crystal; space group; system; method; remark; average electron effective mass [m₀]; lab value
Ga₅P₂As₂Sb; Imm2; -; DFT (PBEsol); -; 0.05; -
K₂HI; P4/mmm; P = 1 GPa; DFT (PBE); -; 0.47; -
Ca₂H₃PO₆; P6̄2m; uniaxially strained by +2.4% along [0001]; r2SCAN meta-GGA; -; 0.59; -
SnZrS₄; -; atomically thin sheet, biaxial strain ε∥ = +1%; DFT (PBE); -; 0.40; -
Y₂GeSnO₇; Cm; biaxial ε∥ = -2.25%, (010) plane; optB88-vdW; -; 0.45; -
MoCrO6; Amm2; +0.75% biaxial strain in the (001) plane; DFT (PBEsol); -; 0.93; -
Al₂GaInP₄; Cm; under biaxial strain of -4.5% in the (001) plane, other dimensions fixed; DFT (PBEsol); -; 0.32; -
B₂S₂Te; I4₁md; P = 1.5 GPa; mBJ; -; 1.24; -
Ga₆InAlAs₈; I4̄2m; uniaxially strained by +1% along [100]; DFT-LDA; -; 0.03; -
BiSb₃Se₆; R3m; -; LAK; doubtful: the gap is so narrow that the bands may be inverted; 0.12; -
alpha-NaS; P-62m; -; AM05; -; 0.37; -
NbLiS₃; R3c; -; DFT (PBE); -; 0.64; -
TiO2; Fd-3m; -2.25% biaxial strain in the (110) plane, other dimensions held; GFN1-xTB (tight binding); -; 1.64; unstrained TiO2 (anatase, I41/amd): electron mass = 1 m_e (single crystal)
Sb2CO5; Imm2; -; PBE+D3(BJ); -; 0.57; -
SnGe3O8; Immm; -0.8% uniaxial strain along [010]; PBE+D3(BJ); -; 0.20; -
Zn₂CdMgS₄; Amm2; biaxial ε∥ = +1.2%, (010) plane; WC; -; 0.16; -
cubic TiBaO₃; Pm3̄m; under biaxial strain of -4.5% in the (110) plane, other dimensions fixed; GLLB-SC; -; 0.66; unstrained TiBaO3 (P4mm): electron mass = 6.5 m_e
SnGeO₄; P2/c; biaxial ε∥ = -1%, (001) plane; WC; -; 0.17; -
quartz (SiO₂); P3₂21; biaxial ε∥ = +2.4%, (0001) plane; DFT (PBEsol); -; 0.51; SiO2 (amorphous): electron mass = 0.5 m_e (film, tunnelling effective mass, thermally grown thin oxide, Fowler-Nordheim tunnelling)
NbTaSc₂O₈; C2; -; r2SCAN meta-GGA; -; 2.23; -
W₂Se₃Te; -; atomically thin sheet, in-plane uniaxial ε = +2.25%, ⊥ shortest lattice translation, other dimensions kept constant; DFT (PBE); doubtful: the k-points may have missed a band edge, or a crossing of bands; 0.35; -
GaBAl₄N₆; Cm; -; DFT-LDA; -; 0.37; -
HgPbSeTe; P6₃mc; -; DFT-LDA; -; 0.78; -
Bi₄PO₄I; C2/m; -; DFT-LDA; doubtful: the gap is so narrow that the bands may be inverted; 0.13; -